Relaxed structures from a DFT study of the solute Al on the (111) surface of Co (Fm-3m); unreconstructed, with the B step (close-packed, with a triangular microfacet), on the vicinal (332) surface with terraces 11.3 Å wide, one Al per 7.3 Å of step

They can include metastable forms, forms that only their symmetry keeps from distorting, and reference structures, such as a clean host or a free molecule. Many lattices were held, and may come from another functional.

A slab (1 Al and 80 Co atoms, net moment 131.9 μB), relaxed in PBEsol with the first 39 atoms held:
81
Lattice="7.3446 0 0 0 11.4832 0 0 0 23.6" pbc="T T F"
Co 1.224 7.307 5.502
Co 3.672 7.307 5.502
Co 6.121 7.307 5.502
Co 0 9.395 5.871
Co 2.448 9.395 5.871
Co 4.896 9.395 5.871
Co 1.224 0 6.24
Co 3.672 0 6.24
Co 6.121 0 6.24
Co 0 2.088 6.609
Co 2.448 2.088 6.609
Co 4.896 2.088 6.609
Co 1.224 4.176 6.978
Co 3.672 4.176 6.978
Co 6.121 4.176 6.978
Co 0 6.264 7.347
Co 2.448 6.264 7.347
Co 4.896 6.264 7.347
Co 1.224 8.351 7.716
Co 3.672 8.351 7.716
Co 6.121 8.351 7.716
Co 0 10.439 8.086
Co 2.448 10.439 8.086
Co 4.896 10.439 8.086
Co 1.224 1.044 8.455
Co 3.672 1.044 8.455
Co 6.121 1.044 8.455
Co 0 3.132 8.824
Co 2.448 3.132 8.824
Co 4.896 3.132 8.824
Co 1.224 5.22 9.193
Co 3.672 5.22 9.193
Co 6.121 5.22 9.193
Co 0 7.307 9.562
Co 2.448 7.307 9.562
Co 4.896 7.307 9.562
Co 1.224 9.395 9.931
Co 3.672 9.395 9.931
Co 6.121 9.395 9.931
Co 0 0 10.293
Co 2.441 11.479 10.308
Co 4.904 11.479 10.308
Co 1.224 2.096 10.668
Co 3.672 2.092 10.666
Co 6.12 2.096 10.668
Co 0 4.196 11.053
Co 2.45 4.197 11.055
Co 4.895 4.197 11.055
Co 1.224 6.281 11.428
Co 3.672 6.284 11.423
Co 6.12 6.281 11.428
Co 0 8.35 11.796
Co 2.449 8.359 11.798
Co 4.896 8.359 11.798
Co 1.231 10.45 12.148
Co 6.113 10.45 12.148
Co 3.672 10.444 12.16
Co 0 1.039 12.52
Co 2.449 1.044 12.526
Co 4.895 1.044 12.526
Co 1.223 3.138 12.892
Co 3.672 3.133 12.894
Co 6.122 3.138 12.892
Co 0 5.237 13.295
Co 2.447 5.252 13.302
Co 4.898 5.252 13.302
Co 1.24 7.295 13.606
Co 3.672 7.317 13.599
Co 6.105 7.295 13.606
Co 2.476 9.41 13.95
Co 4.868 9.41 13.95
Al 0 9.357 14.212
Co 1.242 0.018 14.321
Co 3.672 0.012 14.324
Co 6.103 0.018 14.321
Co 0 2.075 14.675
Co 2.447 2.069 14.677
Co 4.897 2.069 14.677
Co 1.224 4.112 14.996
Co 3.672 4.118 14.993
Co 6.121 4.112 14.996

A slab (1 Al and 80 Co atoms, net moment 131.6 μB), relaxed in PBEsol with the first 39 atoms held:
81
Lattice="7.3446 0 0 0 11.4832 0 0 0 23.6" pbc="T T F"
Co 1.224 7.307 5.502
Co 3.672 7.307 5.502
Co 6.121 7.307 5.502
Co 0 9.395 5.871
Co 2.448 9.395 5.871
Co 4.896 9.395 5.871
Co 1.224 0 6.24
Co 3.672 0 6.24
Co 6.121 0 6.24
Co 0 2.088 6.609
Co 2.448 2.088 6.609
Co 4.896 2.088 6.609
Co 1.224 4.176 6.978
Co 3.672 4.176 6.978
Co 6.121 4.176 6.978
Co 0 6.264 7.347
Co 2.448 6.264 7.347
Co 4.896 6.264 7.347
Co 1.224 8.351 7.716
Co 3.672 8.351 7.716
Co 6.121 8.351 7.716
Co 0 10.439 8.086
Co 2.448 10.439 8.086
Co 4.896 10.439 8.086
Co 1.224 1.044 8.455
Co 3.672 1.044 8.455
Co 6.121 1.044 8.455
Co 0 3.132 8.824
Co 2.448 3.132 8.824
Co 4.896 3.132 8.824
Co 1.224 5.22 9.193
Co 3.672 5.22 9.193
Co 6.121 5.22 9.193
Co 0 7.307 9.562
Co 2.448 7.307 9.562
Co 4.896 7.307 9.562
Co 1.224 9.395 9.931
Co 3.672 9.395 9.931
Co 6.121 9.395 9.931
Co 2.451 0.003 10.297
Co 4.894 0.003 10.297
Co 0 11.481 10.294
Co 1.224 2.089 10.666
Co 3.672 2.102 10.67
Co 6.12 2.089 10.666
Co 0 4.173 11.016
Co 2.445 4.203 11.067
Co 4.9 4.203 11.067
Co 1.244 6.297 11.396
Co 3.672 6.283 11.437
Co 6.1 6.297 11.396
Co 0 8.351 11.811
Co 2.45 8.366 11.802
Co 4.894 8.366 11.802
Co 1.223 10.439 12.16
Co 3.672 10.441 12.161
Co 6.121 10.439 12.16
Co 0 1.038 12.522
Co 2.447 1.038 12.525
Co 4.898 1.038 12.525
Co 1.244 3.108 12.888
Co 3.672 3.135 12.903
Co 6.101 3.108 12.888
Al 0 5.278 13.318
Co 2.481 5.255 13.326
Co 4.864 5.255 13.326
Co 3.672 7.342 13.607
Co 1.252 7.38 13.612
Co 6.093 7.38 13.612
Co 0 9.426 13.96
Co 2.448 9.417 13.952
Co 4.897 9.417 13.952
Co 1.221 0.005 14.318
Co 3.672 0.001 14.319
Co 6.123 0.005 14.318
Co 0 2.07 14.669
Co 2.45 2.062 14.685
Co 4.895 2.062 14.685
Co 1.257 4.064 15.03
Co 3.672 4.085 15.025
Co 6.087 4.064 15.03

A slab (1 Al and 80 Co atoms, net moment 131.8 μB), relaxed in PBEsol with the first 39 atoms held:
81
Lattice="7.3446 0 0 0 11.4832 0 0 0 23.6" pbc="T T F"
Co 1.224 7.307 5.502
Co 3.672 7.307 5.502
Co 6.121 7.307 5.502
Co 0 9.395 5.871
Co 2.448 9.395 5.871
Co 4.896 9.395 5.871
Co 1.224 0 6.24
Co 3.672 0 6.24
Co 6.121 0 6.24
Co 0 2.088 6.609
Co 2.448 2.088 6.609
Co 4.896 2.088 6.609
Co 1.224 4.176 6.978
Co 3.672 4.176 6.978
Co 6.121 4.176 6.978
Co 0 6.264 7.347
Co 2.448 6.264 7.347
Co 4.896 6.264 7.347
Co 1.224 8.351 7.716
Co 3.672 8.351 7.716
Co 6.121 8.351 7.716
Co 0 10.439 8.086
Co 2.448 10.439 8.086
Co 4.896 10.439 8.086
Co 1.224 1.044 8.455
Co 3.672 1.044 8.455
Co 6.121 1.044 8.455
Co 0 3.132 8.824
Co 2.448 3.132 8.824
Co 4.896 3.132 8.824
Co 1.224 5.22 9.193
Co 3.672 5.22 9.193
Co 6.121 5.22 9.193
Co 0 7.307 9.562
Co 2.448 7.307 9.562
Co 4.896 7.307 9.562
Co 1.224 9.395 9.931
Co 3.672 9.395 9.931
Co 6.121 9.395 9.931
Co 0.002 0.004 10.295
Co 2.446 0.004 10.295
Co 4.896 0.004 10.295
Co 1.224 2.105 10.681
Co 3.672 2.096 10.667
Co 6.121 2.096 10.667
Co 0.001 4.203 11.059
Co 2.447 4.203 11.059
Co 4.896 4.196 11.058
Co 1.224 6.287 11.419
Co 3.67 6.279 11.44
Co 6.123 6.279 11.44
Co 2.449 8.355 11.813
Co 4.896 8.355 11.81
Co 7.344 8.355 11.813
Co 1.224 10.438 12.161
Co 3.672 10.437 12.163
Co 6.121 10.437 12.163
Co 2.45 1.036 12.529
Co 4.896 1.042 12.524
Co 7.343 1.036 12.529
Co 1.224 3.118 12.867
Co 3.675 3.128 12.882
Co 6.118 3.128 12.882
Co 4.896 5.245 13.294
Co 2.457 5.259 13.279
Co 7.336 5.259 13.279
Co 1.224 7.313 13.611
Co 3.675 7.325 13.616
Co 6.118 7.325 13.616
Co 0.001 9.409 13.956
Co 2.447 9.409 13.956
Co 4.896 9.411 13.956
Co 3.67 0.007 14.319
Co 6.123 0.007 14.319
Co 1.224 11.474 14.318
Co 0 2.063 14.682
Co 2.448 2.063 14.682
Co 4.896 2.066 14.674
Co 3.704 4.11 14.986
Co 6.089 4.11 14.986
Al 1.224 4.208 15.157

A slab (1 Al and 81 Co atoms, net moment 133.7 μB), relaxed in PBEsol with the first 39 atoms held:
82
Lattice="7.3446 0 0 0 11.4832 0 0 0 23.6" pbc="T T F"
Co 1.224 7.307 5.502
Co 3.672 7.307 5.502
Co 6.121 7.307 5.502
Co 0 9.395 5.871
Co 2.448 9.395 5.871
Co 4.896 9.395 5.871
Co 1.224 0 6.24
Co 3.672 0 6.24
Co 6.121 0 6.24
Co 0 2.088 6.609
Co 2.448 2.088 6.609
Co 4.896 2.088 6.609
Co 1.224 4.176 6.978
Co 3.672 4.176 6.978
Co 6.121 4.176 6.978
Co 0 6.264 7.347
Co 2.448 6.264 7.347
Co 4.896 6.264 7.347
Co 1.224 8.351 7.716
Co 3.672 8.351 7.716
Co 6.121 8.351 7.716
Co 0 10.439 8.086
Co 2.448 10.439 8.086
Co 4.896 10.439 8.086
Co 1.224 1.044 8.455
Co 3.672 1.044 8.455
Co 6.121 1.044 8.455
Co 0 3.132 8.824
Co 2.448 3.132 8.824
Co 4.896 3.132 8.824
Co 1.224 5.22 9.193
Co 3.672 5.22 9.193
Co 6.121 5.22 9.193
Co 0 7.307 9.562
Co 2.448 7.307 9.562
Co 4.896 7.307 9.562
Co 1.224 9.395 9.931
Co 3.672 9.395 9.931
Co 6.121 9.395 9.931
Co 0.001 0.003 10.302
Co 2.448 0.004 10.301
Co 4.896 0.003 10.302
Co 1.223 2.096 10.67
Co 3.673 2.096 10.67
Co 6.121 2.098 10.669
Co 2.448 4.195 11.043
Co 4.898 4.204 11.06
Co 7.343 4.204 11.06
Co 1.221 6.289 11.42
Co 3.676 6.289 11.42
Co 6.121 6.284 11.426
Co 2.448 8.364 11.807
Co 4.903 8.367 11.8
Co 7.338 8.367 11.8
Co 1.229 10.44 12.172
Co 3.668 10.44 12.172
Co 6.121 10.448 12.167
Co 2.448 1.041 12.533
Co 4.899 1.038 12.531
Co 7.342 1.038 12.531
Co 1.22 3.127 12.892
Co 3.677 3.127 12.892
Co 6.121 3.138 12.897
Co 2.448 5.202 13.209
Co 0.002 5.246 13.311
Co 4.895 5.246 13.311
Co 1.207 7.346 13.61
Co 3.69 7.346 13.61
Co 6.121 7.327 13.597
Co 2.448 9.395 13.984
Co 4.899 9.413 13.957
Co 7.342 9.413 13.957
Co 1.226 0.004 14.321
Co 3.671 0.004 14.321
Co 6.121 0.007 14.324
Co 0.001 2.077 14.683
Co 2.448 2.079 14.688
Co 4.896 2.077 14.683
Co 1.22 4.123 15.022
Co 3.676 4.123 15.022
Co 6.121 4.106 15.01
Al 2.448 6.255 15.39

A slab (1 Al and 81 Co atoms, net moment 134 μB), relaxed in PBEsol with the first 39 atoms held:
82
Lattice="7.3446 0 0 0 11.4832 0 0 0 23.6" pbc="T T F"
Co 1.224 7.307 5.502
Co 3.672 7.307 5.502
Co 6.121 7.307 5.502
Co 0 9.395 5.871
Co 2.448 9.395 5.871
Co 4.896 9.395 5.871
Co 1.224 0 6.24
Co 3.672 0 6.24
Co 6.121 0 6.24
Co 0 2.088 6.609
Co 2.448 2.088 6.609
Co 4.896 2.088 6.609
Co 1.224 4.176 6.978
Co 3.672 4.176 6.978
Co 6.121 4.176 6.978
Co 0 6.264 7.347
Co 2.448 6.264 7.347
Co 4.896 6.264 7.347
Co 1.224 8.351 7.716
Co 3.672 8.351 7.716
Co 6.121 8.351 7.716
Co 0 10.439 8.086
Co 2.448 10.439 8.086
Co 4.896 10.439 8.086
Co 1.224 1.044 8.455
Co 3.672 1.044 8.455
Co 6.121 1.044 8.455
Co 0 3.132 8.824
Co 2.448 3.132 8.824
Co 4.896 3.132 8.824
Co 1.224 5.22 9.193
Co 3.672 5.22 9.193
Co 6.121 5.22 9.193
Co 0 7.307 9.562
Co 2.448 7.307 9.562
Co 4.896 7.307 9.562
Co 1.224 9.395 9.931
Co 3.672 9.395 9.931
Co 6.121 9.395 9.931
Co 0.001 0.002 10.296
Co 2.447 0.002 10.296
Co 4.896 0.002 10.304
Co 1.224 2.095 10.668
Co 3.673 2.09 10.673
Co 6.12 2.09 10.673
Co 0 4.198 11.058
Co 2.449 4.198 11.058
Co 4.896 4.196 11.055
Co 1.224 6.278 11.443
Co 3.673 6.278 11.43
Co 6.12 6.278 11.43
Co 0.001 8.348 11.798
Co 2.447 8.348 11.798
Co 4.896 8.358 11.807
Co 1.224 10.44 12.166
Co 3.678 10.447 12.155
Co 6.115 10.447 12.155
Co 2.455 1.044 12.523
Co 7.338 1.044 12.523
Co 4.896 1.034 12.551
Co 1.224 3.135 12.895
Co 3.674 3.137 12.896
Co 6.119 3.137 12.896
Co 0 5.249 13.303
Co 2.448 5.249 13.303
Co 4.896 5.241 13.298
Co 1.224 7.33 13.641
Co 3.674 7.315 13.605
Co 6.119 7.315 13.605
Co 2.483 9.389 13.938
Co 4.896 9.41 13.949
Co 7.31 9.389 13.938
Co 1.224 0.044 14.32
Co 3.659 11.471 14.344
Co 6.134 11.471 14.344
Co 2.452 2.079 14.681
Co 4.896 2.07 14.684
Co 7.341 2.079 14.681
Co 1.224 4.116 14.996
Co 3.674 4.117 14.997
Co 6.119 4.117 14.997
Al 1.224 9.771 15.895

A slab (1 Al and 81 Co atoms, net moment 134.1 μB), relaxed in PBEsol with the first 39 atoms held:
82
Lattice="7.3446 0 0 0 11.4832 0 0 0 23.6" pbc="T T F"
Co 1.224 7.307 5.502
Co 3.672 7.307 5.502
Co 6.121 7.307 5.502
Co 0 9.395 5.871
Co 2.448 9.395 5.871
Co 4.896 9.395 5.871
Co 1.224 0 6.24
Co 3.672 0 6.24
Co 6.121 0 6.24
Co 0 2.088 6.609
Co 2.448 2.088 6.609
Co 4.896 2.088 6.609
Co 1.224 4.176 6.978
Co 3.672 4.176 6.978
Co 6.121 4.176 6.978
Co 0 6.264 7.347
Co 2.448 6.264 7.347
Co 4.896 6.264 7.347
Co 1.224 8.351 7.716
Co 3.672 8.351 7.716
Co 6.121 8.351 7.716
Co 0 10.439 8.086
Co 2.448 10.439 8.086
Co 4.896 10.439 8.086
Co 1.224 1.044 8.455
Co 3.672 1.044 8.455
Co 6.121 1.044 8.455
Co 0 3.132 8.824
Co 2.448 3.132 8.824
Co 4.896 3.132 8.824
Co 1.224 5.22 9.193
Co 3.672 5.22 9.193
Co 6.121 5.22 9.193
Co 0 7.307 9.562
Co 2.448 7.307 9.562
Co 4.896 7.307 9.562
Co 1.224 9.395 9.931
Co 3.672 9.395 9.931
Co 6.121 9.395 9.931
Co 0 0.003 10.296
Co 2.449 0.001 10.302
Co 4.896 0.001 10.302
Co 1.224 2.096 10.669
Co 3.672 2.094 10.667
Co 6.121 2.096 10.669
Co 0 4.2 11.057
Co 2.447 4.196 11.057
Co 4.898 4.196 11.057
Co 1.226 6.279 11.432
Co 3.672 6.279 11.431
Co 6.118 6.279 11.432
Co 0 8.35 11.799
Co 2.449 8.357 11.809
Co 4.895 8.357 11.809
Co 1.228 10.437 12.157
Co 3.672 10.434 12.17
Co 6.116 10.437 12.157
Co 0 1.046 12.524
Co 2.452 1.042 12.523
Co 4.892 1.042 12.523
Co 1.223 3.137 12.897
Co 3.672 3.14 12.898
Co 6.122 3.137 12.897
Co 0 5.247 13.302
Co 2.45 5.245 13.302
Co 4.895 5.245 13.302
Co 1.225 7.314 13.609
Co 3.672 7.328 13.601
Co 6.119 7.314 13.609
Co 0 9.372 13.942
Co 2.436 9.408 13.97
Co 4.908 9.408 13.97
Co 1.253 0.018 14.315
Co 3.672 0 14.322
Co 6.091 0.018 14.315
Co 0 2.058 14.697
Co 2.451 2.078 14.682
Co 4.893 2.078 14.682
Co 1.223 4.111 14.995
Co 3.672 4.12 15.001
Co 6.122 4.111 14.995
Al 0 10.473 16.033
